Computed values

crystal; symmetry; theory; electronic density of states at the Fermi level N(EF) [per eV per atom]
strontium tantalum hydride (SrTa2H6); Cc; DFT (r2SCAN); 0.296
YAuRu2O6; Cm; DFT (r2SCAN); 0.16
intermetallic CuAlSn2; C2; DFT (r2SCAN); 0.12
W3SiN6; P31m; DFT (r2SCAN); 0.02
intermetallic Mg2Nb3W5; P4/nmm; DFT (r2SCAN); 0.44
Ti2V3P5; Cmcm; r²SCAN+rVV10; 0.48
intermetallic MgTiNb2; P2_1/m; DFT (r2SCAN); 1.03
Co2Ni6Cu2H5; P-3m1; DFT (r2SCAN); 0.512
1T-PdTe2; -; DFT (r2SCAN); 0.473
Ag2OF; P2/m; DFT (r2SCAN); 0.08
lead silicide (PbSi6); P-3m1; DFT (r2SCAN); 0.09
lithium cobalt nitride (Li2CoN); P-3m1; DFT (r2SCAN); 0.014